Simulation summary

PBEsol run on Cd₂HgSSe₂ (space group P3m1, #156), (112̄0) facet, film 6.4 angstroms in thickness finished: E_vac − E_VBM = 5.57 eV
PBEsol run on InAl2P2Sb (space group P3m1), (11-20) surface, 6.1 Å film finished: E_vac − E_VBM = 5.02 eV
GAM run on RbCaCO₃F (space group P6̄m2, #187), (112̄0) facet, film 5.1 angstroms in thickness finished: E_vac − E_VBM = 5.28 eV
HISS run on cadmium mercury telluride CdHg₂Te₃ (space group I4̄m2, #119), (100) facet, film 9.2 angstroms in thickness finished: E_vac − E_VBM = 5.72 eV